Simulation summary

Compound  Space group  System  Theory  Remark  Result
tetragonal MgTaCu2  P4/mmm, tetragonal  -  mBEEF  -  density of states within about 0.2 eV of the Fermi level 0.571 states/eV per atom; mean Fermi velocity 5.840 10⁵ m/s
MgYIr2Ga2  P-3m1  -  r2SCAN+rVV10  -  density of states within about 0.2 eV of the Fermi level 0.240 states/eV per atom
tetragonal Mn3Pt2  P4/mmm, tetragonal  uniaxial strain ∥ [100]: -2%  PBEsol+DMFT  not the ground state  largest lasting moment of a d shell in the paramagnet 3.811 μB; largest instantaneous moment of a d shell 3.933 μB
tetragonal Ag2GaAlSe4  I-4, tetragonal  -  GGA-PBEsol  without LO-TO splitting  highest zone-center phonon frequency 341 cm⁻¹
hexagonal YPt2Al3  P6/mmm, hexagonal  -  vdW-DF3-opt2  -  density of states within about 0.2 eV of the Fermi level 0.406 states/eV per atom
Zn5SeTe4  I-4m2  -  GGA-PBEsol  -  formation energy -0.4 eV per atom
Nb5Ag  Cmmm  +1.5% uniaxial strain along [100]  GGA-PBEsol  -  lowest optical phonon at the zone centre (negative if imaginary) 93.84 cm⁻¹
AgHg2InS4  I-42m  +3% uniaxial strain along [001], other dimensions held  PET-MAD-S 1.6 (machine-learned potential)  without LO-TO splitting  highest zone-center phonon frequency 288 cm⁻¹
tetragonal HfZr4Cu  P4/mmm, tetragonal  -  HSE  -  formation energy 0.0 eV per atom
orthorhombic TaMo5  Cmmm, orthorhombic  +1% (001) biaxial strain  EAM (force field)  -  energy relative to the unstrained cell 4.107 meV/atom; mean in-plane stress, positive in tension 4.048 GPa
tetragonal CdSiBi2  I-42d, tetragonal  uniaxial strain ∥ [100]: -2%  r²SCAN  -  energy relative to the unstrained cell 1.430 meV/atom; uniaxial stress, positive in tension -0.664 GPa
Cd3ZnO4  P-43m  -1% biaxial strain in the (110) plane  r²SCAN  -  lowest optical phonon at the zone centre (negative if imaginary) 72.56 cm⁻¹
rhombohedral CaScS2  R-3m, rhombohedral  -  rev-vdW-DF2  -  formation energy -2.2 eV per atom
ScZn5  F-43m  on the lattice of ScCu5  r2SCAN-L  -  density of states within about 0.2 eV of the Fermi level 0.375 states/eV per atom
Heusler MnRh2Ge  Fm-3m, cubic  -  GGA-PBEsol  -  lowest optical phonon at the zone centre (negative if imaginary) 163.0 cm⁻¹
orthorhombic LaYCo  Immm, orthorhombic  uniaxial strain ∥ [100]: -0.8%  r²SCAN  -  density of states within about 0.2 eV of the Fermi level 0.818 states/eV per atom; energy relative to the unstrained cell 0.354 meV/atom; uniaxial stress, positive in tension -0.626 GPa
Ta2NbMoS8  Pmm2  -  HSE06+D3(BJ)  -  formation energy -1.2 eV per atom
rhombohedral CsBiS2  R-3m, rhombohedral  -  r²SCAN  without LO-TO splitting  highest zone-center phonon frequency 252 cm⁻¹
monoclinic InGaAlVAs4  Pm, monoclinic  -  r²SCAN  -  computed band gap 0.4 eV
Cd6TiO8  Fm-3m  -  GGA-PBEsol  -  Poisson's ratio (Hill average) 0.351; longitudinal speed of sound in a polycrystal 5.215 km/s; transverse speed of sound in a polycrystal 2.500 km/s; elastic Debye temperature 352.2 K
trigonal BaTiP2S8  P-3, trigonal  -  WC  -  hole mass (harmonic mean over directions) 0.976 m_e
tetragonal MgCu2HfTe4  I-42m, tetragonal  -  GGA-PBEsol  doubtful  mean electronic relative permittivity 10.21; long-wavelength refractive index (mean over directions) 3.195
CaGeO3 perovskite  Pnma  -1.5% biaxial strain in the (100) plane  rigid-ion Morse (force field)  -  energy relative to the unstrained cell 6.712 meV/atom; mean in-plane stress, positive in tension -6.945 GPa
monoclinic Li3HF2  C2/c, monoclinic  -  HSEsol  -  computed band gap 7.6 eV